Calculated properties

1T-niobium(IV) telluride; Meep, on r2SCAN+rVV10; wire-grid extinction ratio at 365 nm: 26.6 dB; wire-grid transmittance at 365 nm: 66 %
lithium barium nitride (LiBa<sub>3</sub>N) (space group P6<sub>3</sub>/mmc); DFT (r2SCAN); theoretical band gap: 0.00 eV
BeB<sub>2</sub>C<sub>2</sub> (space group Pmmn); Boltzmann equation in r2SCAN; share of the lattice thermal conductivity that is tunnelling between modes at 300 K by the Boltzmann equation in r2SCAN: 0.00 %; ratio of the best direction's lattice thermal conductivity to the worst's at 300 K by the Boltzmann equation in r2SCAN: 3.84; lattice thermal conductivity in its worst direction at 300 K by the Boltzmann equation in r2SCAN: 42.71 W/(m K); mean width of the phonons, as a share of their frequency, in r2SCAN at 300 K: 0.4 %; mean lattice thermal conductivity in r2SCAN at 300 K: 122.17 W/(m K)
MgZnS2 (space group Pna21); an optimally tuned hybrid (PBE-based); tuned share of exact exchange at short range: 36.9 %; spread of the Wannier function that it's tuned on: 2.12 Å²
tetragonal tungsten monoboride, (110) surface; DFT (PBEsol); work function: 4.83 eV
langasite-type Sr<sub>3</sub>Al<sub>3</sub>NbSi<sub>2</sub>O<sub>14</sub>; r2SCAN0; net moment: 0.00 μB per atom
Sc<sub>4</sub>BS<sub>3</sub> (space group Cmmm); anisotropic Eliashberg theory in r2SCAN; superconducting temperature by anisotropic Eliashberg theory in r2SCAN, with any correction for spin-orbit coupling: 0.0 K
intermetallic BaAg (space group Pnma), (210) surface; r2SCAN+rVV10; work function: 2.53 eV
CdAlON (space group Pmc21); DFT (r2SCAN); density: 5.52 g/cm³; energy above competing phases: 173 meV/atom; cohesive energy: 4.55 eV/atom
LaMg8Al4 (space group I4/mmm), (112) surface; DFT (r2SCAN); surface energy: 0.84 J/m²
Mg<sub>2</sub>SnSiP<sub>4</sub> (space group I-4); hybrid DFT (HSE06); volume: 22.8 Å³ per atom
calcium tin oxide (Ca<sub>2</sub>Sn<sub>3</sub>O<sub>8</sub>) (space group C2/m); DFT (r2SCAN); static permittivity: 9.0